Calculated properties

| Compound | System | Theory | Cu-I distance (bond that the reaction breaks) [Å] | Cu-I Mayer bond order (bond that the reaction breaks) | Al-Cl distance (bond that the reaction breaks) [Å] | Al-Cl Mayer bond order (bond that the reaction breaks) | Cu-Cl distance (bond that the reaction forms) [Å] | Cu-Cl Mayer bond order (bond that the reaction forms) |
|---|---|---|---|---|---|---|---|---|
| intermediate in the gas-phase ligand-exchange reaction CuI + Al(CH<sub>3</sub>)<sub>2</sub>Cl → CuCl + Al(CH<sub>3</sub>)<sub>2</sub>I | on the singlet surface, new bonds made with the old ones still present | ωB97X-D3(BJ) | 2.43 | 0.81 | 2.33 | 0.58 | 2.20 | 0.63 |